Computed values

DFT-r2SCAN run on MgCrBr6 (R-3) finished: transverse speed of sound in a polycrystal = 1.914 km/s, elastic Debye temperature = 214.1 K
DFT-r2SCAN run on VNiSi (C2/m), on the lattice of TaNiSi finished: electron-phonon coupling constant λ = 0.585, electrons' mean free path at 300 K = 2.362 nm